DFT results

| Compound | Method | Remark | Result |
|---|---|---|---|
| a-La-Hf-O (cation ratio La:Hf = 58:42) | r2SCAN+rVV10 | a learned potential made the glass | density (d) 7.415 g/cm^3; elastic modulus 96.160 GPa; average cation coordination number 6.507; average bond distance 2.339 Å; ΔE_form -3.744 eV per atom |
| a-Si-Al-Sr-O (cation ratio Si:Al:Sr = 70:15:15) | r2SCAN+rVV10 | a learned potential made the glass | mass per unit volume 2.68 g/cm^3 |
| a-Al22.4Hf17.6O42N18 | r2SCAN+rVV10 | a learned potential made the glass | density (d) 6.631 g/cm^3; elastic modulus 162.936 GPa; average cation coordination number 5.112; average bond distance 1.990 Å; ΔE_form -2.807 eV per atom |
| amorphous silver-tellurium-selenium (17 at.% Ag, 60 at.% Te and 23 at.% Se) | r2SCAN+rVV10 | a learned potential made the glass | density (d) 6.180 g/cm^3; elastic modulus 26.322 GPa; ⟨CN⟩ 3.270; average bond distance 2.795 Å; ΔE_form 0.064 eV per atom |
| amorphous germanium-tellurium-selenium (6 at.% Ge, 83 at.% Te and 11 at.% Se) | r2SCAN+rVV10 | a learned potential made the glass | density (d) 5.549 g/cm^3; elastic modulus 19.594 GPa; ⟨CN⟩ 2.353; average bond distance 2.762 Å; ΔE_form 0.084 eV per atom |
| amorphous Fe72B23Cu5 | r2SCAN meta-GGA | a learned potential made the glass | density (d) 7.354 g/cm^3; ⟨CN⟩ 12.1; average bond distance 2.455 Å; ΔE_form 0.033 eV per atom |
| a-Ta-Bi-O (cation ratio Ta:Bi = 53:47) | r2SCAN+rVV10 | a learned potential made the glass | mass per unit volume 8.28 g/cm^3 |
| a-Mg-Al-B-Si-O (cation ratio Mg:Al:B:Si = 44:34:14:8) | r2SCAN+rVV10 | a learned potential made the glass | mass per unit volume 2.90 g/cm^3 |